DFT results

r2SCAN+rVV10 and r2SCAN gives SiTe2 in I-42d a maximum e_33 over all directions of 0.02 C/m², a highest longitudinal piezoelectric charge constant d of 1.7 pC/N, a maximum shear piezoelectric response d_shear of 10.9 pC/N, an unsigned hydrostatic piezo coefficient d_h of 0.0 pC/N, a longitudinal piezoelectric g constant maximised over direction of 19.2 mV m/N and a largest electromechanical coupling k_t² of 0.0 %.

DFT (r2SCAN) predicts that monoclinic IrO2F in Cc, no. 9 has a vibrational free energy F_vib at T = 50 K of 69 meV per atom, a vibrational free energy F_vib at T = 100 K of 68 meV per atom, a vibrational free energy F_vib at T = 200 K of 59 meV per atom, a vibrational free energy F_vib at T = 298 K of 44 meV per atom, a vibrational free energy F_vib at T = 600 K of -40 meV per atom and a vibrational free energy F_vib at T = 1000 K of -205 meV per atom.